Formula & Symmetry & Case & expt. & Theory & Remark & Result \\
\hline
Sr2Sc2CAs2 & P-6m2 & neutral Sc vacancy (3-fold site), 28-atom cell & - & GGA-PBEsol & doubtful: the cell, or its vacuum, may be too small for this result & density of states within about 0.4 eV of the Fermi energy 0.516 states/eV per atom \\
MnFeGaAs(001) & P2₁, monoclinic & 14.1 Å slab & - & GGA-PBEsol & - & density of states within about 0.2 eV of the Fermi energy 0.791 states/eV per atom; spin polarisation in the vicinity of the Fermi level -30.87 %; largest local magnetic moment (spin contribution) 2.630 Bohr magnetons \\
B1 ScN(001) & - & 13.6 Å slab & - & LDA (VWN) & doubtful: it includes the strain energy of another functional's geometry & surface energy γ 1.55 J/m² \\
ZnAg₃(0001) & P6₃/mmc, hexagonal & 6.9 Å slab & - & GGA-PBEsol & doubtful & density of states within about 0.2 eV of the Fermi energy 0.308 states/eV per atom \\
CsTlClI(110) & P4mm, tetragonal & 13.7 Å slab & - & LDA & - & ionization potential 5.10 eV \\
wurtzite ZnSe(112̄0) & P6₃mc, hexagonal & 7.9 Å slab & ZnSe (F-43m): electron affinity 4.09 eV (approximate value) & GGA-PBEsol & - & electron affinity (EA) 3.69 eV \\
ordered Cd₀.₂₅Zn₀.₇₅O & P3m1, trigonal & point defect Zn_Cd×, relative to the pure elements, supercell of 32 atoms & - & revPBE & doubtful: it includes the strain energy of another functional's geometry & energy of formation -1.78 eV \\
GaAl2 & C2/m & (100) surface, 7.0 Å film & - & r²SCAN+D3(BJ) & - & electron work function 3.96 eV \\
WMoN(100) & I4̄m2, tetragonal & 8.5 Å slab & - & GGA-PBEsol & - & mean nearest-neighbour distance 2.071 Å; film thickness (nucleus to nucleus) 6.710 Å; minimum nearest-neighbour distance 2.000 Å \\
r-BN & - & two-dimensional structure, 3 monolayers & - & HSE & doubtful & ionization potential 6.68 eV \\
Sr₂MoRuO₆ & I4/m, tetragonal & - & - & MACE-MPA-0 (machine-learned potential) & - & volume 12.9 Å³/atom \\
rhombohedral LaAlO₃ & - & point defect Hf_La, 1 out of 8 & - & optB86b-vdW & doubtful: it includes the strain energy of another functional's geometry & substitution energy E_sub 4.23 eV \\